Simulation summary

Crystal, Space group, System, Theory, Remark, μ_Sn in the PAW sphere at defect charge state q = +3 [μ_B], μ_Sn in the PAW sphere at defect charge state q = +1 [μ_B], μ_Sn in the PAW sphere at defect charge state q = -1 [μ_B]
Ge₄SeS₃, P-1, "point defect Sn_S, ordered compound, not a random alloy, Wyckoff site 2i, 3 × Ge at d_avg = 2.43 Å", r2SCAN+rVV10, this charge state isn't settled, 0.10, 0.13, 0.19